DFT results

strontium stannate (R-3c) | DFT-PBEsol | ΔH_f -2.32 eV atom⁻¹
Al3 Fe2 (P-3m1) | DFT-PBEsol (remark: not the ground state) | ΔH_f -0.23 eV atom⁻¹
Ga2 La1 Ni2 (I4/mmm) | DFT-HSE06 | ΔH_f -0.55 eV atom⁻¹
Au4 Ca1 Sb2 (R-3m) | DFT-r2SCAN | ΔH_f -0.32 eV atom⁻¹
Cu2 Nb1 (I4/mmm) | RPA@r2SCAN | ΔH_f 0.08 eV atom⁻¹
Hf1 O6 Sn1 Zn2 (P2_1/c) | DFT (LDA) (remark: doubtful: it includes the strain energy of another functional's geometry) | ΔH_f -2.41 eV atom⁻¹
As5 B2 Ga3 (Imm2) | r2SCAN+rVV10 (remark: doubtful: it includes the strain energy of another functional's geometry) | ΔH_f -0.18 eV atom⁻¹
Mo1 Ru2 Ti3 (Cmmm) | BEEF-vdW | ΔH_f -0.53 eV atom⁻¹
CaMgTe2 (R-3m) | MACE-MPA-0 (machine-learned potential) | ΔH_f -1.24 eV atom⁻¹
scandium niobate (I4_1/a) | DFT-r2SCAN | ΔH_f -3.34 eV atom⁻¹
Sc3 Sn1 Zn2 (P4/mmm) | DFT (LDA) (remark: doubtful: it includes the strain energy of another functional's geometry) | ΔH_f -0.47 eV atom⁻¹
Ge2 S1 Se2 Sn2 Te1 (Cm) | DFT-r2SCAN (remark: doubtful: it includes the strain energy of another functional's geometry) | ΔH_f -0.22 eV atom⁻¹